DFT results

Formula  Space group  System  Theory  Result  lab value
h-ScN  P6<sub>3</sub>/mmc, hexagonal  -  GW (G0W0 from PBE)  calculated smallest direct gap 2.229 eV  ScN (rock-salt, Fm-3m): smallest direct gap 2.1 eV
HgCd<sub>2</sub>Mg<sub>2</sub>Se<sub>5</sub>  R3m, rhombohedral  -  PBEsol  energy of formation -0.74 eV per atom  -
ZrSi  Cmmm  -  r2SCAN  calculated band gap 0.00 eV  ZrSi (B27, Pnma): band gap 0 eV (metallic, no gap)
RbCs<sub>2</sub>I<sub>3</sub>  I4/mmm, tetragonal  +1.5% [001] uniaxial strain  PBEsol  lowest optical phonon at the zone centre (negative if imaginary) 20.48 cm⁻¹  -